DFT (r2SCAN) gives CaAgO$_{2}$ (space group C2/m) a bulk modulus of 106 GPa.